- gaseous bis(bis(trimethylsilyl)amido)tin (Sn(hmds)2), Sn atom (bonded to 2 N), isolated molecule: r2SCAN+rVV10 d(Sn–N) 2.09 Å